formula  case  method  remark  result
β-Si3N4(10-10) with 4.5 NH2 and 4.5 NH per nm²  etch step (*N)SiF3 + HF(g) → *NH + SiF4(g) (HF breaking the last Si-N back bond; once the site has reacted with 2 HF; the site also has a dative bond to *NH2), 1.32 nm² cell  HSE06-D3(BJ)//r2SCAN+rVV10  r2SCAN+rVV10 missed its lab check on barriers  activation barrier (from the adsorbed state) 1.21 eV; transition-state energy (relative to the separated reactants) 0.45 eV; reverse barrier (from the adsorbed products) 1.75 eV
hydroxylated (101) surface of α-cristobalite SiO$_{2}$, 4.9 OH nm⁻², all single silanols  reaction O-SiH2(SiH3)* + O3 → O-SiH(SiH3)(OOOH)* (oxidant's insertion; following O-H* + Si3H8 → O-SiH2(SiH3)* + SiH4; the grafted Si is bonded to one O of the surface), lateral cell area of 1.63 nm²  rev-vdW-DF2//r2SCAN+rVV10  not checked against measurements; one determinant describes ozone poorly  activation barrier (from the adsorbed state) 0.14 eV; transition-state energy (relative to the separated reactants) -0.18 eV; reverse barrier 3.19 eV; overall barrier (largest rise from any state to a later one) 0.14 eV